| formula | theory | remark | E_ads (vs. isolated atom, negative = bound) [eV] |
|---|---|---|---|
| single Co adatom on the Ru(0001) surface whose outermost layer is one-quarter Mn | DFT-PBEsol | the same calculation in r2SCAN+rVV10 missed its lab check on metal adatoms; the added element's arrangement is assumed | -4.881 |
| single Cu adatom on the Mo(110) surface whose outermost layer is one-quarter Al | DFT-PBEsol | the same calculation in r2SCAN+rVV10 missed its lab check on metal adatoms; the added element's arrangement is assumed | -3.677 |
| adsorbed Mo monomer on compressively strained Cu(100) (1.5%, biaxial) | r2SCAN+rVV10 | this method missed its lab check on metal adatoms | -2.679 |
| a single Cu adatom on W(110) under 3% of biaxial compression | r2SCAN+rVV10 | this method missed its lab check on metal adatoms | -3.857 |
| isolated Mo adatom on Ta(110) with 0.25 ML of Mo substituted into the surface layer | DFT-PBEsol | the same calculation in r2SCAN+rVV10 missed its lab check on metal adatoms; the added element's arrangement is assumed | -6.068 |
| single Mo adatom on Cl-covered Rh(111) (θ_Cl = 0.25 ML) | DFT-PBEsol | the same calculation in r2SCAN+rVV10 missed its lab check on metal adatoms; the adatom is metastable, as it's lower once it enters or rearranges the surface; the added element's arrangement is assumed | -6.360 |
| single Cu adatom on the Co(0001) surface whose outermost layer is one-quarter Ag | RPBE | the same calculation in r2SCAN+rVV10 missed its lab check on metal adatoms; the added element's arrangement is assumed | -2.795 |
| single aluminum adatom on the silicon (100)-(2×1) surface with one hydrogen atom bonded to every dimer atom | rev-vdW-DF2 | the same calculation in r2SCAN+rVV10 missed its lab check on metal adatoms | -1.203 |
| single titanium adatom on a bare AlN(10-10) surface | rev-vdW-DF2 | the same calculation in r2SCAN+rVV10 missed its lab check on metal adatoms; the adatom is metastable, as it's lower once it enters or rearranges the surface | -4.045 |
| a single C adatom on bare α-Al2O3(0001) | rev-vdW-DF2 | not checked against measurements | -2.503 |
| single manganese adatom on a bare GaN(10-10) surface | r2SCAN+rVV10 | this method missed its lab check on metal adatoms | -2.509 |
| a single Pt adatom on bare TiN(100) | rev-vdW-DF2 | the same calculation in r2SCAN+rVV10 missed its lab check on metal adatoms | -4.178 |